Simulation summary

optB88-vdW//r2SCAN+rVV10 run on a-SiO2 (4.1 Si-CH3/nm²), reaction aniline → NHPh* + H* (by N-H scission, opening one of the surface's Si-O bonds), surface cell area 1.45 nm² (remark: not checked against measurements; may include the release of crowding strain; one patch of a glass that a learned potential made; the slab may have a lower form) finished: ΔE, separated reactants → adsorbed products = -0.42 eV
CCSD(T)//ωB97X-D3(BJ) run on the gas-phase dissociation CoO(OH)2 → Co(OH)2 + O (remark: not checked against measurements; some of this molecule's thresholds have a large triples correction) finished: bond dissociation energy (BDE) at 0 K = 2.61 eV
DD-PBE0 on HSE06 geometries run on β-silicon nitride (P6_3/m, hexagonal), C–C complex (C_Si–C_Si), charge +1, spin 1/2, about Cs symmetry, nucleus: Si with 4 N at 1.72 to 1.76 Å, 3.11 Å from the atom with the most spin, mean of 2 alike (remark: the isotropic part lacks core polarization) finished: isotropic hyperfine constant a(²⁹Si) = 2.92 MHz, anisotropic part b of the silicon-29 hyperfine interaction (where A∥ = a + 2b) = -0.59 MHz
HSE06 run on Y-doped wurtzite Al0.67Sc0.33N with Y on 2.08% of cation sites, unstressed, disorder represented by a single Al31Sc16YN48 quasirandom cell (remark: this method missed its lab check) finished: computed band gap (counting any defect levels) = 4.6 eV
DD-RSH-CAM run on anatase (titania), O-site Se (Se_O) finished: shortest Se–O bond length, q = +6 = 1.68 Å, Se dopant offset from the lattice site at q = +6 = 1.93 Å, shortest Se–O bond length, q = +2 = 1.87 Å, Se dopant offset from the lattice site at q = +2 = 1.11 Å, shortest Se–Ti bond length, q = 0 = 2.36 Å, Se dopant offset from the lattice site at q = 0 = 0.77 Å
LC-ωPBE-D3(BJ)/SMD//B3LYP-D4 run on Si(NH2)2F-NHSiH3 + HF reaction in water (Si–N bond breaking, silicon nitride cluster model), extra explicit waters: 3, etchant: 1 M, mechanism: associative (remark: this method missed its lab check; the change with temperature is unreliable; probably overstates the barrier, as another protonated group would leave first; another path, with a much lower barrier, may be taken instead; ωB97M-V's Si-N barriers are far below those from measured etch rates) finished: per-bond log10 TST rate (rate in s⁻¹) for 1 M etchant at T = 80 °C = 4.1
HSE06 run on •N≡Ga3 center near the Si3N4 interface with polar Al0.25Ga0.75N surfaces, interface 2 (Si3N4 on N-polar Al0.25Ga0.75N(000-1)), 1.0 Å into the Al0.25Ga0.75N (remark: one site in one model; shallow levels aren't counted) finished: stable charge state at the VBM of Al0.25Ga0.75N = 0.00 e, stable charge q at the Al0.25Ga0.75N conduction-band edge Fermi level position = -1 e
rev-vdW-DF2 run on single Ir adatom on unpassivated W-terminated WC(0001) (remark: the same calculation in r2SCAN+rVV10 missed its lab check on metal adatoms) finished: adatom binding energy relative to the free atom (negative = bound) = -7.664 eV
ωB97M-V//ωB97X-D3(BJ) run on the gas-phase dissociation GeF2Cl → GeFCl + F (remark: not checked against measurements) finished: bond dissociation energy (BDE) at 0 K = 2.97 eV
B2GP-PLYP-D3(BJ)//ωB97X-D3(BJ) run on gas-phase dissociation AlMe2(OtBu) → AlMe(OtBu) + CH3 (remark: not checked against measurements) finished: bond dissociation energy (BDE) at 0 K = 3.44 eV
HSE06 ΔSCF on r2SCAN geometries run on non-crystalline In2O3, O atom (of a hydroxyl; neighbours In at 2.24 Å (which has 6 O), In at 2.27 Å (6 O); H at 0.985 Å; 0.99 Å from the defect) at interstitial H (charge -1; as a hydroxyl; nearest metals In at 2.6 Å, In at 2.7 Å, In at 3.0 Å, In at 3.1 Å and In at 3.2 Å) (remark: a learned potential made the glass; it may ionize in a larger cell; metals trap two of the electrons, and in HSE06 such forms are almost never as stable as charge +1; includes a lasting rearrangement of the glass; without the cell's charged background, about 0.2 eV higher per unit of positive charge) finished: O 1s core-level binding energy shift relative to the O average in the defect-free film = 1.33 eV
r2SCAN on HSE06 geometries run on diamond cubic Si (Fd-3m), B on Si's site next to interstitial Mn, charge 0, spin 2, about Cs symmetry finished: total boron spin population = 0.06 electrons, total manganese spin population = 3.46 electrons, total silicon spin population = 0.48 electrons